Calculated properties

Crystal	Space group	System	Functional	Remark	Result
dissociation step *CHC(C)CC → *CCCC + *CH on the (110) facet of RuAl terminated by both Al and Ru	-	-	harmonic transition-state theory on optB88-vdW//rev-vdW-DF2	the same calculation in rev-vdW-DF2 missed its lab check on barriers	log10 of the forward rate constant in s⁻¹ (200 °C) 9.8; log10 of the forward rate constant in s⁻¹ (300 °C) 10.4; log10 of the forward rate constant in s⁻¹ (400 °C) 10.9; log10 of the backward rate constant in s⁻¹ (300 °C, per site at unit coverages) 1.9
hydroxylated MgO(111), with 13.1 bridging OH per nm²	-	Hf atom (bonded to 4 N, and to O of the surface) of intact adsorbed Hf(NMe2)4, coverage 1.09 per nm²	PBEsol ΔSCF on r2SCAN+rVV10 geometries	not checked against measurements; less sure for a transition metal in a compound	core-level Hf 4f7/2 binding-energy shift (relative to Hf bonded to 4 N in gaseous Hf(NMe2)4) -1.46 eV
ordered Mg0.5Zn0.5O	Pmc21	gold dopant on a magnesium site (AuMg), ordered alloy	HSE06 hybrid DFT	-	emission width at 300 K (hole capture at charge -1) 0.55 eV
unpassivated GaP(110) surface	-	etch step CH3Cl(g) → CH3 (on 1 P) + Cl (on 1 Ga) (CH3Cl breaking its C-Cl bond), simulation cell with a 1.25 nm² cross-section parallel to the surface	r2SCAN+rVV10	-	Cl-C distance at the transition state (a bond that the reaction breaks) 2.14 Å; lower bound on the transition state's imaginary frequency 429 cm-1
Ge(001)-2x1:H	-	reaction SiHCl3(g) + H* → SiHCl2* + HCl(g) (exchange with a surface group; the two bonds swap partners) at a surface Ge atom, cell cross-section 2.56 nm² parallel to the surface	transition-state theory on HSE06-D3(BJ)//r2SCAN+rVV10	not checked against measurements	log10 of the rate of crossing the barrier in s⁻¹ (from the gas at 1 Torr, per free site, 300 °C) -9.3; log10 of the rate of crossing the barrier in s⁻¹ (from the gas at 1 Torr, per free site, 400 °C) -7.5; log10 of the rate of crossing the barrier in s⁻¹ (from the gas at 1 Torr, per free site, 500 °C) -6.2; log10 of the rate constant of crossing the barrier in s⁻¹ (from the adsorbed state, 300 °C) -1.7; log10 of the rate constant of crossing the barrier in s⁻¹ (from the adsorbed state, 400 °C) 0.5; log10 of the rate constant of crossing the barrier in s⁻¹ (from the adsorbed state, 500 °C) 2.1
amorphous Ga2O3	-	Ga atom (bonded to 4 O; 3.74 Å from the defect) at an O vacancy (charge +2; the missing O was bonded to 3 Ga; nearest metals Ga at 2.4 Å, Ga at 2.7 Å, Ga at 2.8 Å, Ga at 3.0 Å and Ga at 3.0 Å)	r2SCAN meta-GGA	not checked against measurements; a learned potential made the glass; without the cell's charged background, about 0.2 eV higher per unit of positive charge; with the core hole its sign may differ	initial-state Ga 1s binding-energy shift (relative to its element's mean in the defect-free film) 0.04 eV; initial-state Ga 1s binding-energy shift (relative to the same atom without the defect) 0.38 eV
dissociation of adsorbed BH3 into adsorbed BH2 and H on N(CH3)2-precovered Mo(110) (2.7 N(CH3)2 per nm²)	-	1.12 nm² of surface per periodic cell	rev-vdW-DF2	not checked against measurements	reaction energy (each species adsorbed separately) -0.27 eV
SiO2/4H-SiC structure (polar faces) after nitridation	-	added Al atom (bonded to 3 C at 1.91 to 1.92 Å; 3.5 Å into the 4H-SiC from the interface at the Si face (0001) of 4H-SiC) at Al on Si's site with added H (charge 0; 1.5 Å into the 4H-SiC from the interface at the Si face (0001) of 4H-SiC) in a stack	r2SCAN ΔSCF on HSE06 geometries	atoms' shifts narrowly missed their lab check; one small model of the interface	core-level Al 2p binding energy (from the valence band maximum of 4H-SiC, calibrated to one measured line) 72.37 eV
amorphous In-Ga oxide (In:Ga = 2:1)	-	Ga atom (bonded to 5 O; 2.01 Å from the defect) at an O vacancy (charge +2; the missing O was bonded to 2 In and 1 Ga; nearest metals Ga at 2.0 Å, In at 2.3 Å, In at 2.5 Å, Ga at 2.7 Å and In at 3.0 Å)	LAK on r2SCAN geometries	such values missed their lab check; a learned potential made the glass	quadrupole coupling C_Q of ⁷¹Ga 17.1 MHz
alpha-cristobalite SiO2 (101) surface carrying 4.9 × 10¹⁴ single silanols/cm²	-	band of the O-H stretch of weakly hydrogen-bonded OH bonded to Ga and Si (one mode per cell) at the reacting site before the step Ga-O-H* + HfCl4 → Ga-O-HfCl3* + HCl (earlier: GaMe3 binds at O-H and loses Me as CH4, then H2O replaces the grafted group's Me with OH, releasing CH4 (twice)), cell covering 1.6 square nanometres	r2SCAN+rVV10	such values missed their lab check in r2SCAN+rVV10; rough for a hydrogen-bonded group	anharmonic wavenumber (Morse estimate) 3453 cm-1
ordered Mg0.75Cd0.25Te	P-43m	hydrogen dopant on a tellurium site (HTe), ordered alloy	DD-RSH-CAM	this method missed its lab check	highest stable charge 1 e; lowest stable charge -1 e
bare GaN(10-10)	-	ordered monolayer of the phosphonic acid C10H6F17O3P (R-PO(OH)2 → RPO3H* + H*, R = 1H,1H,2H,2H-perfluorodecyl, H* on a surface anion), 2.43 molecules per nm², 2 per cell	rev-vdW-DF2	this kind of calculation missed its lab check; such changes were mostly too negative; protons moved, so the layer isn't quite the equation's product	change in work function on coating (the step in the vacuum level, with no band bending) 1.27 eV
amorphous oxide of In and Ga in the atomic ratio 1:2	-	Ga atom (bonded to 4 O; to 5 O without the defect; 2.16 Å from the defect) at an O vacancy (charge +2; the missing O was bonded to 3 Ga; nearest metals Ga at 1.9 Å, Ga at 2.2 Å, Ga at 2.6 Å, In at 2.8 Å and Ga at 3.1 Å)	r2SCAN meta-GGA	not checked against measurements; a learned potential made the glass; includes a lasting rearrangement of the glass; without the cell's charged background, about 0.2 eV higher per unit of positive charge; with the core hole its sign may differ	initial-state Ga 1s binding-energy shift (relative to its element's mean in the defect-free film) 0.37 eV; initial-state Ga 1s binding-energy shift (relative to the same atom without the defect) 0.01 eV
amorphous oxide of In and Zn in the atomic ratio 1:3	-	O atom (neighbours Zn at 1.92 Å (which has 4 O), Zn at 1.93 Å (4 O), In at 2.06 Å (5 O), Zn at 2.32 Å (4 O); 3.52 Å from the defect) at an O vacancy (charge +2; the missing O was bonded to 2 In and 1 Zn; nearest metals In at 2.4 Å, In at 2.4 Å, Zn at 2.7 Å, Zn at 3.0 Å and Zn at 3.4 Å)	r2SCAN ΔSCF	not checked against measurements; a learned potential made the glass; without the cell's charged background, about 0.2 eV higher per unit of positive charge	core-level O 1s binding-energy shift (relative to its element's mean in the defect-free film) 0.03 eV
gaseous CH3CF=CH2	-	name: 2-fluoropropene	binary-encounter-Bethe (BEB) theory on G0W0 levels//ωB97X-D3(BJ)	not checked against measurements	electron-impact ionization rate coefficient (Maxwellian electrons, kT = 2 eV) 1.3e-16 m³/s; electron-impact ionization rate coefficient (Maxwellian electrons, kT = 3 eV) 1.2e-15 m³/s; electron-impact ionization rate coefficient (Maxwellian electrons, kT = 5 eV) 8.5e-15 m³/s; electron-impact ionization rate coefficient (Maxwellian electrons, kT = 10 eV) 5e-14 m³/s
GeS2 in the amorphous state	-	one N2 molecule, lowest-energy site in one cell, centered 3.79 Å from the nearest atom of the pristine glass, shortest contact N–S 3.41 Å	r2SCAN+rVV10	not checked against measurements; a learned potential made the glass	solution energy (from the free gas, negative if bound) -0.25 eV; zero-point correction to the solution energy 0.02 eV
rhombohedral MoS2	-	lithium interstitial defect (Li_i)	HSE06 hybrid DFT	a lower state may be missing; this method missed its lab check	highest stable charge 1 e; lowest stable charge 0.00 e
β-Si3N4	-	antisite silicon on the nitrogen sublattice adjacent to antisite silicon on the nitrogen sublattice (SiN–SiN), charge +1, spin 1/2, on the N site with 3 Si at a mean 1.73 Å and the N site with 3 Si at a mean 1.73 Å, about C3 symmetry, nucleus: N with 3 Si at 1.72 to 1.74 Å, 3.15 Å from the atom with the most spin, mean of 6 alike	r2SCAN on HSE06 geometries	this charge is never the stable one; in a test radical the isotropic part was over 25% off the all-electron value	isotropic ¹⁴N hyperfine coupling a 2.19 MHz; axial ¹⁴N hyperfine coupling b (A∥ = a + 2b) 1.02 MHz
(100)-(2×1) Si0.5Ge0.5 with one Cl on each dimer atom	-	etch step Cl(g) → Cl (on the site's own Si), with the surface's Ge-Si parted (the first reaction of Cl• near the Si-Si back bond of (*Ge)(*Si)SiCl2; once the site has reacted with 1 Cl2), simulation cell with a 1.22 nm² cross-section parallel to the surface	HSE06-D3(BJ)//r2SCAN+rVV10	this method missed its lab check on barriers; another bond may react more easily; includes the strain of a crowded layer; one random arrangement of the alloy; semilocal DFT tends to lower or remove radicals' barriers; the etchant has already bound at the start; the saddle covers only part of the step; the saddle may be that of another motion	reverse barrier 1.52 eV
gaseous SiH2(OH)	-	name: dihydrido(hydroxo)silicon	binary-encounter-Bethe (BEB) theory on G0W0 levels//ωB97X-D3(BJ)	not checked against measurements	total electron-impact ionization cross section at 70 eV 6.09 Å²; total electron-impact ionization cross section at 100 eV 5.88 Å²; total electron-impact ionization cross section at 200 eV 4.63 Å²; total electron-impact ionization cross section at 500 eV 2.70 Å²; total electron-impact ionization cross section at 1000 eV 1.63 Å²
thermal ALD of IrSi on Si-terminated IrSi(011) (axes b < a < c) from Ir(C2H4)2Cp, then SiHCl3, then H2	-	doses: 10 Pa for 2 s then 100 Pa for 10 s then 100 Pa for 10 s, with 5 s purges	a mean-field microkinetic model on rev-vdW-DF2 (worse than guessing on published processes)	this model missed its lab check; growth from the precursor alone may be false; the model has no sink for the precursor's carbon, so any that stays limits growth; self-limited growth, with solid C favoured	net Ir growth per cycle (300 °C) 1.9 atoms/nm²
4H-SiC	-	oxygen interstitial defect adjacent to a scandium dopant on a silicon site (O_i–Sc_Si), 4H polytype, charge +1, spin 1, on the quasi-cubic site of Si, about C1 symmetry, nucleus: O with 1 C at 1.37 Å, 1 Si at 1.68 Å and 1 Sc at 2.03 Å, part of the defect, 1.37 Å from the atom with the most spin	HSE06 hybrid DFT	the ground state is unsure	isotropic ¹⁷O hyperfine coupling a -6.14 MHz; axial ¹⁷O hyperfine coupling b (A∥ = a + 2b) -6.06 MHz; quadrupole coupling eQVzz/h of ¹⁷O 8.69 MHz; field-gradient asymmetry η 0.77; net spin on the atom (in its Voronoi cell) 0.087 electrons; net s spin on the atom (in its PAW sphere) 0.002 electrons
Al_Cd-doped wurtzite CdSe (P63mc, 1.39% of Cd sites, 2.4×10²⁰ cm⁻³)	-	ordered doping with neutral centers, lattice parameters constrained to undoped r2SCAN+rVV10 values, excluding spin-orbit coupling	LAK on r2SCAN geometries	the same calculation in HSE06 missed its lab check	calculated change in the band gap (undoped host with as many electrons in jellium) -0.001 eV; rise of the absorption edge (undoped host with as many electrons in jellium) 0.828 eV; optical effective mass (undoped host with as many electrons in jellium) 0.269 m_e; unscreened plasma energy (undoped host with as many electrons in jellium) 1.12 eV
cubic ZnS	-	antisite sulfur on the zinc sublattice (SZn), M_tot = 0 μ_B at q = +2, M_tot = 1 μ_B at q = +1	HISS	the spin is unsure; a lower electronic state was found; such values missed their lab check	relaxation energy (charge +2, from the geometry of charge +1) 0.88 eV; Huang Rhys factor (charge +2, from the geometry of charge +1) 28; effective phonon energy (charge +2, along the +2/+1 configuration coordinate) 31 meV; relaxation energy (charge +1, from the geometry of charge +2) 1.49 eV; Huang Rhys factor (charge +1, from the geometry of charge +2) 66; effective phonon energy (charge +1, along the +2/+1 configuration coordinate) 22 meV